DFT results

δ-titanium nitride, biaxial ε∥ = -1.5%, (110) plane; PET-OMat-S (machine-learned potential); E_strained − E_unstrained 7.037 meV atom⁻¹; mean in-plane stress σ∥ (positive = tensile) -7.999 GPa
PbGe4Se3Te2 (R3m, no. 160), biaxial ε∥ = +2.4%, (0001) plane; HSEsol; calculated direct band gap 0.962 eV